{"compound": "gas-phase dissociation Rh(Me-amd)(CO)2⁺ → Rh(Me-amd)(CO) + CO⁺", "system": "Me-amd: N,N'-dimethylacetamidinato", "method": "ωB97M-V//ωB97X-D3(BJ)", "remark": "not checked against measurements", "0 K dissociation energy [eV]": 9.07}
{"compound": "the gas-phase dissociation Mg(OH)(OEt)⁻ → Mg(OH) + OEt⁻", "method": "ωB97M-V//ωB97X-D3(BJ)", "remark": "not checked against measurements", "0 K dissociation energy [eV]": 2.72}
{"compound": "NiI + I⁺ dissociation channel of the isolated, rearranged NiI2⁺ ion", "method": "ωB97M-V//ωB97X-D3(BJ)", "remark": "not checked against measurements; includes a large, rough spin-orbit shift; the ion may have a lower form", "0 K dissociation energy [eV]": 3.07}
{"compound": "dissociation of VOF⁻ into VO⁻ and F in the gas phase", "method": "ωB97M-V//ωB97X-D3(BJ)", "remark": "not checked against measurements", "0 K dissociation energy [eV]": 6.15}
{"compound": "gas-phase dissociation GeHEt2⁻ → GeHEt⁻ + C2H5", "method": "ωB97M-V//ωB97X-D3(BJ)", "remark": "not checked against measurements", "0 K dissociation energy [eV]": 2.49}
{"compound": "gas-phase dissociation SnH3(vinyl)⁻ → SnH2(vinyl)⁻ + H", "method": "ωB97M-V//ωB97X-D3(BJ)", "remark": "not checked against measurements; the ion is at best metastable", "0 K dissociation energy [eV]": 0.81}
{"compound": "gas-phase reaction Y(SiH3)Cl2⁻ → Y(SiH3)Cl + Cl⁻", "method": "ωB97M-V//ωB97X-D3(BJ)", "remark": "not checked against measurements", "0 K dissociation energy [eV]": 3.35}
{"compound": "the gas-phase dissociation SnCl4(NMe3)⁻ → SnCl3(NMe3) + Cl⁻", "method": "ωB97M-V//ωB97X-D3(BJ)", "remark": "not checked against measurements", "0 K dissociation energy [eV]": 1.88}